DFT results

Compound  Space group  Case  Functional  Specific surface energy [J m-2]
hexagonal Ti2IrAl3  P6_3/mmc  (11-20)-oriented surface  r²SCAN  1.79
orthorhombic La2Rh4In3  Cmce  (110)-oriented surface  r²SCAN  1.11
AlB2-type magnesium diboride  P6/mmm  (0001)-oriented surface  r2SCAN+rVV10  2.27
A15 Nb3Te  -  (100)-oriented surface  r²SCAN  1.90
trigonal MoGaGe  P3_212  (20-21)-oriented surface  r²SCAN  1.88
AgZnGaS3  I-42d  (110) surface  r2SCAN+rVV10  0.60
La3Ni2Ga3  C2/m  (100) surface, no spin  r²SCAN  0.73
calcite-type scandium borate  R-3c  (10-14)-oriented surface  r²SCAN  0.96
Zn12Ge5O20(CO4)  P1  (010) surface  r²SCAN  0.99
tetragonal Pd2Ag2Al  I4/mmm  (001)-oriented surface  r²SCAN  0.99
rhombohedral Cu2MoBr6  R-3  (10-17)-oriented surface  r2SCAN+rVV10  0.20
stannite Cu2ZnSiTe4  -  (103)-oriented surface  r²SCAN  0.44